Task: estimate the r2SCAN meta-GGA result for MnBr2Cl [Pnna, #52].
Answer: average spin moment per Mn atom including induced moments 3.99 μ_B

Task: estimate the r2SCAN meta-GGA result for Ir2LaBa3O9 [P6_3/mmc, #194].
Answer: average spin moment per Ir atom including induced moments 0.45 μ_B

Task: estimate the r2SCAN meta-GGA result for SnTi2Hf [P4/mmm, #123].
Answer: average spin moment per Ti atom including induced moments 1.32 μ_B

Q: What does r2SCAN meta-GGA give for VCrSrO5 [C2/c, #15]?
A: The average spin moment per Cr atom including induced moments is 2.88 μ_B.

Task: estimate the r2SCAN meta-GGA result for Ru2Lu2O7 [Fd-3m, #227].
Answer: average spin moment per Ru atom including induced moments 1.87 μ_B

Task: estimate the r2SCAN+U+rVV10 result for Mn3CoO8 [R-3m, #166].
Answer: average spin moment per Co atom including induced moments 1 μ_B and average spin moment per Mn atom including induced moments 3 μ_B

Task: estimate the r2SCAN meta-GGA result for RhTiSc [P4/nmm, #129].
Answer: average spin moment per Sc atom including induced moments 0.65 μ_B

Q: What does r2SCAN+U give for Cr2NiPbO8 [P-3m1, #164]?
A: The average spin moment per Ni atom including induced moments is 2 μ_B.

Q: What does r2SCAN meta-GGA give for Ba2NiOsO6 [Fm-3m]?
A: The average spin moment per Ni atom including induced moments is 1.99 μ_B and the average spin moment per Os atom including induced moments is 1.98 μ_B.

Task: estimate the r2SCAN meta-GGA result for MgFeAl9 [P63/mmc] (remark: With all its spins parallel, the crystal lies 6.2 meV per spin above this order in r2SCAN, which is far less than in the model. So its spins don't follow the model, and none of these values can be relied on).
Answer: average spin moment per Fe atom including induced moments 0.45 μ_B

Task: estimate the r2SCAN meta-GGA result for CuCa2O2F2 [I4/mmm, #139].
Answer: average spin moment per Cu atom including induced moments 0.57 μ_B

Q: What does r2SCAN+U give for MnZnMg2O4 [I-42m, #121]?
A: The average spin moment per Mn atom including induced moments is 5 μ_B.